Simulation summary

HfTiBS [R3m] by PBEsol => wavenumber of the lowest-lying optical phonon at the Brillouin zone centre (negative if imaginary) 198.3 cm⁻¹, basal-plane ρ<sub>e</sub>-ph at 300 K 25.34 micro-ohm cm, 300 K lattice-scattering resistivity along c 84.18 micro-ohm cm, electron-phonon coupling strength λ 0.394, electron mean free path λ (300 K) 4.595 nm
MgWS<sub>4</sub> [C2/c] by rVV10 => wavenumber of the lowest-lying optical phonon at the Brillouin zone centre (negative if imaginary) -43.58 cm⁻¹
Tl<sub>2</sub>HgSiSe<sub>4</sub> [I-42m], under 0.5 GPa pressure by PBEsol => wavenumber of the lowest-lying optical phonon at the Brillouin zone centre (negative if imaginary) 24.65 cm⁻¹
Rb<sub>3</sub>CuI<sub>2</sub> [Immm], same cell size and shape as Rb<sub>3</sub>AuI<sub>2</sub> by HSE06 => wavenumber of the lowest-lying optical phonon at the Brillouin zone centre (negative if imaginary) 36.47 cm⁻¹
TiMnIrSn [F-43m] by r2SCAN => wavenumber of the lowest-lying optical phonon at the Brillouin zone centre (negative if imaginary) 191.5 cm⁻¹
Hf<sub>4</sub>Fe [I4/m], under 6 GPa pressure by r2SCAN => wavenumber of the lowest-lying optical phonon at the Brillouin zone centre (negative if imaginary) 40.63 cm⁻¹
BaMgOS [P6<sub>3</sub>mc] by r2SCAN => wavenumber of the lowest-lying optical phonon at the Brillouin zone centre (negative if imaginary) 52.28 cm⁻¹, ⟨ε<sub>∞</sub>⟩ 3.776, zero-frequency electronic refractive index (directional average) 1.943, optical anisotropy Δn (n<sub>e</sub> − n<sub>o</sub>) -0.083
CuCoPd<sub>2</sub>As<sub>2</sub> [P-4m2] by PBEsol => wavenumber of the lowest-lying optical phonon at the Brillouin zone centre (negative if imaginary) 52.08 cm⁻¹
SrMgSb [I4/mmm], under 4 GPa pressure by PBEsol => wavenumber of the lowest-lying optical phonon at the Brillouin zone centre (negative if imaginary) 68.59 cm⁻¹
CsAgC2 [P42/mmc] by r2SCAN => wavenumber of the lowest-lying optical phonon at the Brillouin zone centre (negative if imaginary) 29.13 cm⁻¹, ⟨ε<sub>∞</sub>⟩ 3.117, zero-frequency electronic refractive index (directional average) 1.766, optical anisotropy Δn (n<sub>e</sub> − n<sub>o</sub>) -0.195
CuAl2-type In<sub>2</sub>Cu, strained +4.5% in shear between [001] and [100] by r2SCAN => wavenumber of the lowest-lying optical phonon at the Brillouin zone centre (negative if imaginary) 68.02 cm⁻¹
Ni<sub>2</sub>AgCuIn<sub>2</sub> [P3m1], biaxial ε<sub>∥</sub> = -3%, (11-20) plane by PBEsol => wavenumber of the lowest-lying optical phonon at the Brillouin zone centre (negative if imaginary) 64.23 cm⁻¹
TiGaSi [Cmcm], uniaxially strained by +0.8% along [010] by CHGNet 0.3.0 (machine-learned potential) => wavenumber of the lowest-lying optical phonon at the Brillouin zone centre (negative if imaginary) 69.93 cm⁻¹
Cd<sub>5</sub>STe<sub>4</sub> [R3m], uniaxially strained by +1.6% along [1-100] by HSE06 => wavenumber of the lowest-lying optical phonon at the Brillouin zone centre (negative if imaginary) 22.39 cm⁻¹
Hf<sub>2</sub>N<sub>2</sub>Se [P6<sub>3</sub>/mmc], biaxial ε<sub>∥</sub> = +1.5%, (0001) plane by r2SCAN => wavenumber of the lowest-lying optical phonon at the Brillouin zone centre (negative if imaginary) 50.98 cm⁻¹
CaIn<sub>2</sub>SnO<sub>6</sub> [R3], under 9 GPa pressure by r2SCAN => wavenumber of the lowest-lying optical phonon at the Brillouin zone centre (negative if imaginary) 142.1 cm⁻¹
Cu<sub>2</sub>ZnY<sub>2</sub>Se<sub>5</sub> [Cm] by r2SCAN => wavenumber of the lowest-lying optical phonon at the Brillouin zone centre (negative if imaginary) 21.96 cm⁻¹
Mn<sub>3</sub>Co<sub>4</sub>Ge [I4/mmm], biaxial ε<sub>∥</sub> = -0.8%, (100) plane by PBEsol => wavenumber of the lowest-lying optical phonon at the Brillouin zone centre (negative if imaginary) 170.7 cm⁻¹
In5P4Sb [Imm2], -3.6% biaxial strain in the (100) plane by MACE-MPA-0 (machine-learned potential) => wavenumber of the lowest-lying optical phonon at the Brillouin zone centre (negative if imaginary) 41.24 cm⁻¹
Cd2HgS3 [Cmc21] by PBEsol => wavenumber of the lowest-lying optical phonon at the Brillouin zone centre (negative if imaginary) 31.38 cm⁻¹, κ<sub>l</sub>,avg (300 K) 2.307 W/m·K, average lattice thermal conductivity of the isotopically pure crystal at 300 K 2.332 W/m·K
SrCaCdAsSb [Cmc2<sub>1</sub>], uniaxially strained by +2% along [100] by PBEsol => wavenumber of the lowest-lying optical phonon at the Brillouin zone centre (negative if imaginary) 47.82 cm⁻¹
GaAsS₃Se [P1] by SevenNet-l3i5 (machine-learned potential) => wavenumber of the lowest-lying optical phonon at the Brillouin zone centre (negative if imaginary) 54.99 cm⁻¹
CuAlS<sub>2</sub> [P6<sub>3</sub>/mmc], uniaxially strained by +1.2% along [11-20] by r2SCAN => wavenumber of the lowest-lying optical phonon at the Brillouin zone centre (negative if imaginary) 25.92 cm⁻¹, ⟨ε<sub>∞</sub>⟩ 6.229, zero-frequency electronic refractive index (directional average) 2.496; vs lab value: unstrained CuAlS2 (chalcopyrite, I-42d): refractive index 2.4
BeLiVO<sub>4</sub> [I-4], biaxial ε<sub>∥</sub> = +0.75%, (100) plane by r2SCAN => wavenumber of the lowest-lying optical phonon at the Brillouin zone centre (negative if imaginary) 226.0 cm⁻¹, ⟨ε<sub>∞</sub>⟩ 3.335, zero-frequency electronic refractive index (directional average) 1.826